Calculated properties

Ba2ZrTiO6 (P4/mmm), +4.5% uniaxial strain along [001], other dimensions held / LDA / theoretical smallest direct gap 2.193 eV
β-tin Si, +3% uniaxial strain along [110] / MACE-MPA-0 (machine-learned potential) / lowest zone-center optical phonon frequency (negative if imaginary) 135.0 cm⁻¹